Computed values

Compound; Symmetry; System; Functional; Remark; Electron band mass [m_0]
NaCaLuF6; No. 143; -; WC; -; 0.52
KNaMnH6; No. 129; -; rMGGAC; -; 1.65
zinc blende MgTe; -; at 3 GPa; DFT (r2SCAN); -; 0.36
CdZn5STe3Se2; No. 6; -; DFT (PBEsol); -; 0.09
Nb2Co2GaSb; No. 122; -; DFT (PBEsol); doubtful; 0.26
C14H4Se12; P-1; on the lattice of C14H4S12; rVV10; -; 1.80
MgHg2Zn3Te6; No. 25; at 1 GPa; DFT (r2SCAN); -; 0.09
Ruddlesden-Popper Sr2TiO4; -; -; DFT (PBEsol); doubtful; 0.59
C12H6Te6; C2/c; -; vdW-DF3-opt1; doubtful; 1.45
Ta2Co2AlAs; No. 122; -; DFT (r2SCAN); doubtful; 1.37
AgAlSTe; I212121; -; DFT (PBEsol); -; 0.17
α-CF4; No. 15; at 1 GPa; HSE06+D3; -; 0.65